First-principles data

Task: estimate the PBE+D3(BJ) result for Te-I.
Answer: computed energy gap between occupied and unoccupied states 0.000 eV

Task: estimate the DFT-HSE06 result for O substituting for N in a sheet of BN (1 in 16).
Answer: computed energy gap between occupied and unoccupied states 0.000 eV

Q: What does DFT (LDA) give for an arsenic atom occupying a selenium lattice site (AsSe) (site 2 of 3) in Cd₄Se₃Te in Cm, #8 (1 in 12)?
A: The computed energy gap between occupied and unoccupied states is 0.000 eV.

Task: estimate the DFT-HSE06 result for a neutral vacancy on the sulfur sublattice (VS) (next to 3 Zr) in ZrTiS₄ in P3̄m1, #164 (24-atom cell) (remark: doubtful: the moment doesn't fit the electron count, so bands are partly filled on this k-mesh).
Answer: computed energy gap between occupied and unoccupied states 0.000 eV, total magnetization of the cell 1.498 μB and maximum local spin moment 0.177 μB